Computed values

Crystal & Symmetry & Case & Theory & Remark & Result \\
\hline
zinc-blende GaAs & F-43m & Cl on As's site, neutral, Cl relaxed off the site, 1e20 defects/cm³ & r2SCAN + T-matrix and Boltzmann transport & this method missed its lab check; rough, as an atom is too loosely held to be harmonic & LTC at room temperature with a 20 nm boundary MFP 4.55 W/m-K; LTC at room temperature with a 100 nm boundary MFP 7.13 W/m-K; LTC at room temperature with a 1000 nm boundary MFP 9.38 W/m-K \\
diamond cubic silicon & Fd3̄m & vacancy on Si's site, charge state +2, free-carrier scattering neglected, defect concentration 1 × 10²⁰ cm⁻³ & HSE06 (partly with r2SCAN force constants) + T-matrix and Boltzmann transport & the same calculation in r2SCAN missed its lab check on dopants that give free carriers; the change in the bonds probably reaches beyond the atoms calculated; from a small supercell, whose images affect the defect strongly; a lower structure may have been missed; this charge state may not be the stable one; rough, as an atom is too loosely held to be harmonic & LTC at room temperature with a 20 nm boundary MFP 12.2 W/m-K; LTC at room temperature with a 100 nm boundary MFP 20.8 W/m-K; LTC at room temperature with a 1000 nm boundary MFP 27.3 W/m-K \\
diamond-cubic germanium & - & substitutional silicon, uncharged defects, concentration 1×10^20 cm^-3 & r2SCAN + T-matrix and Boltzmann transport & this method missed its lab check & LTC at room temperature with a 20 nm boundary MFP 7.94 W/m-K; LTC at room temperature with a 100 nm boundary MFP 17.2 W/m-K; LTC at room temperature with a 1000 nm boundary MFP 31.9 W/m-K \\
alpha-alumina & - & bismuth incorporated on the aluminum sublattice, neutral defects, 1 × 10²⁰ cm⁻³, directionally averaged & r2SCAN + T-matrix and Boltzmann transport & this method missed its lab check; may not be converged in the phonon mesh & lattice thermal conductivity at room temperature with defect scattering from the mass difference only 27.4 W/m-K; lattice thermal conductivity at room temperature with defect scattering from force-constant changes only 31.4 W/m-K \\
MgO & Fm-3m & C on Mg's site, charge +2, C relaxed off the site, no free-carrier scattering, 1e20 defects/cm³ & r2SCAN + T-matrix and Boltzmann transport & this method missed its lab check on dopants that give free carriers & lattice thermal conductivity at room temperature with defect scattering from the mass difference only 51.5 W/m-K \\
hexagonal gallium nitride & - & aluminum at an interstitial site, charge state +3, free-carrier scattering neglected, defect concentration 1 × 10²⁰ cm⁻³ & PBEsol (partly with r2SCAN force constants) + T-matrix and Boltzmann transport & the same calculation in r2SCAN missed its lab check on dopants that give free carriers; the defect's scattering is probably a little low & κ_lat perpendicular to c at room temperature 73.7 W/m-K; c-axis lattice thermal conductivity κ_L at room temperature 71.0 W/m-K \\
indium gallium zinc oxide & R3m & vacancy on O's site, ordered structure, O site coordinated by 3 Ga and 1 Zn, +2 charge state, electron-phonon scattering neglected, directionally averaged & r2SCAN + T-matrix and Boltzmann transport & this method missed its lab check on dopants that give free carriers; the defect's scattering is probably a little low; the change in the bonds probably reaches beyond the atoms calculated; the real, disordered material conducts heat much less well; a lower structure may have been missed; this charge state may not be the stable one & κ_lat(300 K) at a defect concentration of 1×10¹⁷ cm⁻³ 24.8 W/m-K; lattice thermal conductivity (LTC) with 1 × 10^18 defects/cm^3 at room temperature 24.7 W/m-K; phonon contribution to the thermal conductivity at room temperature with 1 × 10¹⁹ defects per cm³ 24.0 W/m-K; lattice thermal conductivity at room temperature for a defect concentration of 1 × 10²⁰ cm⁻³ 19.7 W/m-K; κ_ph (T = 300 K, n_def = 1 × 10²¹ cm⁻³) 10.8 W/m-K \\
4H-silicon carbide & - & cobalt incorporated on the carbon sublattice, 4H, [Co_C(k)] = 1×10²⁰ cm⁻³, q = -1, Co atom relaxed off-site, akin to an interstitial–vacancy complex, electron–phonon scattering not included & HSE06 (partly with r2SCAN force constants) + T-matrix and Boltzmann transport & the same calculation in r2SCAN missed its lab check on dopants that give free carriers; the defect's scattering is probably a little low; from a small supercell, whose images affect the defect strongly & κ_lat perpendicular to c at room temperature 156 W/m-K; c-axis lattice thermal conductivity κ_L at room temperature 149 W/m-K \\
beta-Ga2O3 & C2/m & C on O's site, threefold (two tetrahedral Ga neighbors) O site, charge +4, C relaxed off the site, like an interstitial beside a vacancy, no free-carrier scattering, 1e20 defects/cm³, axes b < c < a & PBEsol (partly with r2SCAN force constants) + T-matrix and Boltzmann transport & the same calculation in r2SCAN missed its lab check on dopants that give free carriers; the defect's scattering is probably a little low; rough, as an atom is too loosely held to be harmonic & lattice contribution to the thermal conductivity parallel to a at room temperature 6.04 W/m-K; κ_L along b at room temperature 9.84 W/m-K; κ_lat normal to the ab plane at room temperature 8.64 W/m-K \\
zinc-blende aluminum arsenide & F4̄3m & tungsten incorporated on the aluminum sublattice, charge state +1, 2 unpaired electrons, free-carrier scattering neglected, defect concentration 1 × 10²⁰ cm⁻³ & HSE06 (partly with r2SCAN force constants) + T-matrix and Boltzmann transport & the same calculation in r2SCAN missed its lab check on dopants that give free carriers; the defect's scattering is probably a little low; leaves out scattering by the defect's spin or reorientation & LTC at room temperature with a 20 nm boundary MFP 6.92 W/m-K; LTC at room temperature with a 100 nm boundary MFP 13.6 W/m-K; LTC at room temperature with a 1000 nm boundary MFP 21.1 W/m-K \\
zinc-blende aluminum phosphide & F4̄3m & zinc incorporated on the aluminum sublattice, charge state -1, free-carrier scattering neglected, defect concentration 1 × 10²⁰ cm⁻³ & HSE06 (partly with r2SCAN force constants) + T-matrix and Boltzmann transport & the same calculation in r2SCAN missed its lab check on dopants that give free carriers & lattice thermal conductivity at room temperature with defect scattering from the mass difference only 67.2 W/m-K \\
zinc-blende InP & F-43m & interstitial Li, charge +1, no free-carrier scattering, 1e20 defects/cm³ & PBEsol (partly with r2SCAN force constants) + T-matrix and Boltzmann transport & the same calculation in r2SCAN missed its lab check on dopants that give free carriers; the defect's scattering is probably a little low & LTC at room temperature with the defect modelled as massless and altering only the interatomic force constants 34.8 W/m-K \\
β-silicon nitride & - & phosphorus incorporated on the nitrogen sublattice, neutral phosphorus relaxed away from the 6h nitrogen position, 1×10²⁰ defects per cm³, mean over crystal directions & r2SCAN + T-matrix and Boltzmann transport & this method missed its lab check; may not be converged in the phonon mesh; this method makes the pure crystal's conductivity far too high & LTC at room temperature with a 20 nm boundary MFP 18.8 W/m-K; LTC at room temperature with a 100 nm boundary MFP 37.4 W/m-K; LTC at room temperature with a 1000 nm boundary MFP 66.9 W/m-K \\
diamond (carbon) & - & substitutional cadmium, q = -2, no scattering by free electrons or holes & PBEsol (partly with r2SCAN force constants) + T-matrix and Boltzmann transport & the same calculation in r2SCAN missed its lab check on dopants that give free carriers; rough, as it's largely extrapolated to long waves; from a small supercell, whose images affect the defect strongly & κ_ph (T = 300 K, n_def = 1 × 10²¹ cm⁻³) 112 W/m-K \\
cubic indium oxide & - & boron incorporated on the indium sublattice, In site with C2 symmetry, neutral charge state, off-site B resembling an interstitial-vacancy pair & HSE06 (partly with r2SCAN force constants) + T-matrix and Boltzmann transport & the same calculation in r2SCAN missed its lab check & κ_lat(300 K) at a defect concentration of 1×10¹⁷ cm⁻³ 12.7 W/m-K; lattice thermal conductivity (LTC) with 1 × 10^18 defects/cm^3 at room temperature 12.7 W/m-K; phonon contribution to the thermal conductivity at room temperature with 1 × 10¹⁹ defects per cm³ 12.0 W/m-K; lattice thermal conductivity at room temperature for a defect concentration of 1 × 10²⁰ cm⁻³ 8.72 W/m-K \\
wurtzite aluminum nitride & P6₃mc & nickel at an interstitial site, neutral defects, 1 × 10²⁰ cm⁻³, directionally averaged & PBEsol (partly with r2SCAN force constants) + T-matrix and Boltzmann transport & the same calculation in r2SCAN missed its lab check & LTC at room temperature with the defect modelled as massless and altering only the interatomic force constants 197 W/m-K \\
cubic boron nitride & - & hydrogen incorporated on the nitrogen sublattice, charge state -2, off-site H (interstitial–vacancy-like), free-carrier scattering neglected, defect concentration 1×10²⁰ cm⁻³ & r2SCAN + T-matrix and Boltzmann transport & this method missed its lab check on dopants that give free carriers; the defect's scattering is probably a little low & lattice thermal conductivity at room temperature with defect scattering from force-constant changes only 322 W/m-K \\
zinc-blende GaP & F-43m & Si on P's site, charge -1, no free-carrier scattering, 1e20 defects/cm³ & r2SCAN + T-matrix and Boltzmann transport & this method missed its lab check on dopants that give free carriers & lattice thermal conductivity at room temperature with defect scattering from the mass difference only 104 W/m-K \\
zinc-blende aluminum antimonide & - & oxygen at an interstitial site, charge state -2, free-carrier scattering neglected, defect concentration 1 × 10²⁰ cm⁻³ & r2SCAN + T-matrix and Boltzmann transport & this method missed its lab check on dopants that give free carriers; the defect's scattering is probably a little low & LTC at room temperature with the defect modelled as massless and altering only the interatomic force constants 18.6 W/m-K \\
zinc-blende Ge₀.₅Si₀.₅ & F4̄3m & gallium incorporated on the germanium sublattice, ordered structure, -1 charge state, defect concentration 1×10²⁰ cm⁻³, electron-phonon scattering neglected & PBEsol (partly with r2SCAN force constants) + T-matrix and Boltzmann transport & the same calculation in r2SCAN missed its lab check on dopants that give free carriers; the real, disordered material conducts heat much less well & LTC at room temperature with a 20 nm boundary MFP 9.26 W/m-K; LTC at room temperature with a 100 nm boundary MFP 23.7 W/m-K; LTC at room temperature with a 1000 nm boundary MFP 54.2 W/m-K \\
c-boron arsenide & - & yttrium incorporated on the boron sublattice, charge state 0, optimized geometry with off-center Y, similar to an interstitial-vacancy complex & HSE06 (partly with r2SCAN force constants) + T-matrix and Boltzmann transport & the same calculation in r2SCAN missed its lab check; rough, as it's largely extrapolated to long waves; from a small supercell, whose images affect the defect strongly & κ_ph (T = 300 K, n_def = 1 × 10²¹ cm⁻³) 32.7 W/m-K \\
zinc-blende boron phosphide & - & arsenic incorporated on the phosphorus sublattice, uncharged defects, concentration 1×10^20 cm^-3 & r2SCAN + T-matrix and Boltzmann transport & this method missed its lab check & lattice thermal conductivity at room temperature with defect scattering from the mass difference only 205 W/m-K; lattice thermal conductivity at room temperature with defect scattering from force-constant changes only 458 W/m-K \\